DFT results

With r2SCAN, we obtain for the F-S pair (F on Cu's site and S on Cu's site) in Cu (Fm-3m) (108-site supercell, 3.74 Å apart, on lattice sites 4.37 Å apart, sharing 2 host neighbours) a change in relaxation volume upon pair formation of 0.8 Å3, a maximum host-atom displacement of 0.11 Å, a q_Bader(F) of -0.75 e, a nearest F–Cu separation of 2.17 Å, a F off-site displacement of 0.54 Å and a q_Bader(S) of -0.75 e.